Calculated properties

At the HSE06 level, L12 Al3Y shows a volume of 19 Å³/atom.

At the PET-OMat-S (machine-learned potential) level, MoB3 (R-3m) shows a volume of 9 Å³/atom.

According to GAM, Hf2CO (#129) has a volume of 12 Å³/atom.

According to r2SCAN, LaPdGe2Si (I4mm) has a volume of 20 Å³/atom.

At the r2SCAN+rVV10 level, Pb3SnSe4 (#12) shows a volume of 28 Å³/atom.

At the HISS level, ZrVGe (#139) shows a volume of 17 Å³/atom.

According to LDA, VMo (#227) has a volume of 14 Å³/atom.

At the HSE06 level, SrCdBiF (#129) (uniaxial [110] strain of +1%) shows a volume of 25 Å³/atom.

According to rev-vdW-DF2, Te2Se (#58) has a volume of 33 Å³/atom.

At the PBEsol level, CsHO (#36) shows a volume of 17 Å³/atom.

According to PBEsol, Co8B3C (#89) has a volume of 8 Å³/atom.

At the LDA level, Rb2Li2TeSe (#74) (uniaxial [001] strain of +2%) shows a volume of 27 Å³/atom.

At the rVV10 level, Hf2PS2 (R-3m) shows a volume of 21 Å³/atom.

According to r2SCAN+SOC, NaCaLaBr6 (#143) (under biaxial strain of -2.25% in the (11-20) plane) has a volume of 28 Å³/atom.

According to r2SCAN, Cu2GaTlS4 (I-42m) has a volume of 20 Å³/atom.

At the PET-OMat-S (machine-learned potential) level, CrCoNi3 (Cm) shows a volume of 11 Å³/atom.